In3Ti2SnO6 (space group C2/m)
functional: DFT-r2SCAN
average distance between Sn and its 2 nearest neighbours: 2.255 Å
average distance between Ti and its 2 nearest neighbours: 1.976 Å

Sr6Hg4Sn3Ge (space group C2)
functional: DFT-PBEsol
average distance between Sn and its 2 nearest neighbours: 2.878 Å
average distance between Ge and its 2 nearest neighbours: 2.753 Å